Calculated properties

- Ti transport along the Σ11 (113)/[1-10] symmetric tilt grain boundary in face-centred cubic Cu: RPBE (remark: the same calculation in r2SCAN missed its lab check) activation energy including any defect formation (along [1-10]) 1.19 eV, activation energy including any defect formation (along [33-2]) 1.55 eV, activation energy in the easiest direction minus the bulk's -0.43 eV, activation energy in the easiest direction minus the bulk's, plus the segregation energy -0.56 eV
- Al migration along a Σ3 [1-10](112) symmetric tilt boundary of bcc-Mo: r2SCAN (remark: this method missed its lab check) activation energy including any defect formation (along [1-10]) 4.09 eV, activation energy including any defect formation (along [11-1]) 3.86 eV, activation energy in the easiest direction minus the bulk's -0.59 eV, activation energy in the easiest direction minus the bulk's, plus the segregation energy -0.62 eV
- N diffusion in bulk Ru: PBEsol (remark: the same calculation in r2SCAN missed its lab check) activation energy including any defect formation 1.06 eV
- S diffusion along the coincidence interface of Cu(111) with Ta-terminated WC-type TaN(0001), matched at 4:3 surface cells, rotated by 30°, TaN strained by -0.6% and -0.6%: r2SCAN (remark: this method missed its lab check; an idealized interface; may depend on the cell's width) activation energy including any defect formation (along [-101]) 0.72 eV, activation energy including any defect formation (along [1-21]) 0.72 eV, activation energy in the easiest direction minus the bulk's -0.75 eV, activation energy in the easiest direction minus the bulk's, plus the segregation energy -1.80 eV
- GB diffusion of F in the Σ5 (310)[001] symmetric tilt GB of fcc Rh: r2SCAN (remark: this method missed its lab check) activation energy including any defect formation (along [001]) 1.52 eV, activation energy including any defect formation (along [1-30]) 1.02 eV, activation energy in the easiest direction minus the bulk's -1.44 eV, activation energy in the easiest direction minus the bulk's, plus the segregation energy -2.94 eV